{"compound": "Ru₂LaSi", "space_group": "Cmcm", "method": "r2SCAN", "elastic shear modulus [GPa]": 50.9, "Young's modulus [GPa]": 136, "Poisson's ratio": 0.34, "density [g/cm^3]": 8.06, "bulk modulus [GPa]": 140, "universal elastic anisotropy (AU)": 0.65}
{"compound": "VOs₃K₂O₁₂", "space_group": "Cm", "method": "r2SCAN", "formation energy [eV atom⁻¹]": -1.56}
{"compound": "Ba2ScPaO6", "space_group": "Fm-3m", "method": "r2SCAN", "energy offset between the first and second valence bands [eV]": 0.00}
{"compound": "Ir₅Ni₂Co₂", "space_group": "C2/m", "system": "iridium-193 Mössbauer spectra", "method": "r2SCAN", "mean isomer shift δ with respect to metallic iridium [mm/s]": 0.57}
{"compound": "Mn₃Sm₂Sb₄S₁₂", "space_group": "P1̄", "method": "r2SCAN", "μ_net without 4f moments [μB per formula unit]": 0.00}
{"compound": "Ga₆Rh₄Ca", "space_group": "P6̄m2", "method": "r2SCAN", "Rh 4d orbital occupancy per atom": 8.5, "EF-referenced center of mass of the occupied Rh 4d partial DOS [eV]": -2.58, "Ga 4s orbital occupancy per atom": 1.1, "EF-referenced center of mass of the occupied Ga 4s partial DOS [eV]": -6.65, "Ga 4p orbital occupancy per atom": 2.0, "EF-referenced center of mass of the occupied Ga 4p partial DOS [eV]": -3.65}
{"compound": "Bi₃YBa₄O₁₂", "space_group": "Im3̄m", "method": "r2SCAN", "absorptive part of the interband relative permittivity at 3 eV": 2.0, "absorptive part of the interband relative permittivity at 5 eV": 2.9}
{"compound": "AcSm₂K₃Se₆", "space_group": "C2/m", "method": "r²SCAN+rVV10", "density of states effective mass for electrons [mₑ]": 1.2, "300 K effective density of conduction-band states NC [cm⁻³]": 3.1e+19, "E_CB2 − E_CB1 [eV]": 0.33, "hole effective mass [mₑ]": 0.90, "density of states effective mass of holes [mₑ]": 1.6, "effective density of states at the valence band edge at 300 K [cm⁻³]": 4.9e+19}
{"compound": "Sc₃YSe₄", "space_group": "Cmmm", "method": "r2SCAN", "elastic shear modulus [GPa]": 42.4, "Young's modulus [GPa]": 109, "Poisson's ratio": 0.29, "density [g/cm^3]": 5.26, "bulk modulus [GPa]": 86.6, "universal elastic anisotropy (AU)": 2.5}
{"compound": "AuSe6Cl2", "space_group": "P-1", "method": "r²SCAN+rVV10", "mh* at 13° from [101̄] [mₑ]": 2.4, "mh* at 16° from [11̄1] [mₑ]": 2.5, "mh* at 25° from [111] [mₑ]": 21}
{"compound": "PdLa₂O₂", "space_group": "I4/mmm", "method": "r2SCAN", "bulk modulus B [GPa]": 65}
{"compound": "SnRbSbSe₃", "space_group": "P2₁/m", "method": "r²SCAN+rVV10", "closest Sn–Se contact distance [Å]": 2.67, "closest Sb–Se contact distance [Å]": 2.72, "closest Rb–Se contact distance [Å]": 3.45}
{"compound": "Sr4LaY3Te8", "space_group": "R-3m", "method": "r²SCAN+rVV10", "unscreened Drude plasma frequency ħω_p [eV]": 3.70, "lowest unscreened intraband plasma energy over electric-field directions [eV]": 3.09, "lowest plasmon energy ħω_pl [eV]": 1.59, "width of the transparent region above the plasmon frequency [eV]": 0.00, "solar absorptance αs (opaque) [%]": 65, "visible light transmission (VLT) through a 10 nm film [%]": 83}
{"compound": "Ag₆PdMg₅", "space_group": "Immm", "method": "r2SCAN", "closest Mg–Ag contact distance [Å]": 2.78, "closest Pd–Ag contact distance [Å]": 2.89}
{"compound": "SnAg₂Mg", "space_group": "P4/mmm", "method": "r2SCAN", "plasma energy [eV]": 6.75, "rms Fermi velocity ⟨v_F²⟩^(1/2) [×10⁵ m/s]": 10.7, "ρλ [×10⁻¹⁶ Ω m²]": 12.1, "minimum plasma energy ħω_p [eV]": 4.64, "largest principal plasma frequency [eV]": 7.60, "ρλ product along the best axis [×10⁻¹⁶ Ω m²]": 9.93}
{"compound": "Zn₅Ag₅La₂", "space_group": "Pmmm", "method": "r2SCAN", "cell volume per atom [A^3/atom]": 19.5}